First-principles data

crystal  symmetry  system  functional  remark  result
ScTa2Mo2Co10Zn5  I4/mmm  -  r2SCAN  -  formation energy -0.12 eV per atom
orthorhombic W₄TaC₅(0 1 1) surface  Amm2, no. 38  -  r2SCAN  -  surface energy 3.70 J/m²
rhombohedral InBS₃  R-3, no. 148  -  r2SCAN+rVV10  -  formation energy -0.55 eV per atom
tetragonal Co₄Mn₃Ge(0 0 1) surface  P4/mmm, no. 123  -  r2SCAN  -  surface energy 2.04 J/m²
Ti5Co2GaC5  P4/mmm  -  r2SCAN  -  volume 10.6 Å³ per atom
monoclinic GeWO₅  Cc, no. 9  -  r2SCAN+rVV10  -  calculated band gap 0.00 eV
Mn7Ir2Ga  I41/amd  (114) surface  r2SCAN  -  surface energy 1.93 J/m²
tetragonal CoMg₂O₄  P4₁22, no. 91  -  r2SCAN+U  -  density 4.06 g/cm³; energy above competing phases 49 meV/atom
monoclinic HfInSbS₅  P2₁/m, no. 11  -  r2SCAN+rVV10  -  magnetic moment 0.00 μB per atom
Hg2Mn3O8  C2/m  -  r2SCAN+U  -  calculated band gap 1.59 eV
Fe2Co3  R-3m  -  r2SCAN  -  density 8.47 g/cm³; cohesive energy 4.85 eV/atom; states at Fermi level 0.505 per eV per atom
hexagonal Ni₄CoZr  P6₃mc, no. 186  -  r2SCAN  -  formation energy -0.25 eV per atom
Al4Ge3SiSe4  Pm  reaction: release_Se  the RPA on a reaction (on r2SCAN's orbitals)  -  energy to give off solid Se by the RPA 1.95 eV per Se atom
tetragonal Al₃Ru  P4₂/mnm, no. 136  -  r2SCAN  -  shear modulus 73.2 GPa; Young's modulus 183 GPa
trigonal VCr₂MnTe₆  P-31c, no. 163  -  r2SCAN  -  volume 26.0 Å³ per atom
monoclinic InBiO₃  C2/c, no. 15  -  r2SCAN  -  shear modulus 45 GPa; Young's modulus 114 GPa
triclinic Cu₂W₅V₃  P-1, no. 2  -  r2SCAN  the magnetic order is undecided  magnetic moment 0.04 μB per atom
hexagonal Mn₃TiZrSi(20-23) surface  P6₃mc, no. 186  -  r2SCAN  -  surface energy 2.13 J/m²
triclinic LiSi₃BO₈  P1, no. 1  -  G0W0 with the Bethe-Salpeter equation (from r2SCAN)  -  calculated optical gap by G0W0 and the Bethe-Salpeter equation 8.57 eV; energy of the lowest direct exciton by G0W0 and the Bethe-Salpeter equation 8.62 eV; calculated binding energy of the exciton that the optical gap counts 1.01 eV
monoclinic W₃TiSi₂  C2/c, no. 15  compare: mixture  BEEF-vdW  -  formation energy in BEEF-vdW -0.331 eV per atom; spread of the formation energy over BEEF-vdW's ensemble 0.149 eV per atom; spread of the energy above the mixture of its competing phases 15 meV per atom; share of the ensemble in which it lies below the mixture of its competing phases 5 %
Tl2Ba2GeSe5  Immm  -  r2SCAN  -  formation energy -1.04 eV per atom
monoclinic MgB₂O₄(1 0 0) surface  P2₁/c, no. 14  -  r2SCAN  -  ionization energy 5.50 eV
monoclinic Cu₂CoGeAs₃  C2/m, no. 12  -  r2SCAN+rVV10  -  volume 15.7 Å³ per atom
B20 CoSi(2 0 1) surface  P2₁3, no. 198  non-spin-polarized  r2SCAN  -  surface energy 2.27 J/m²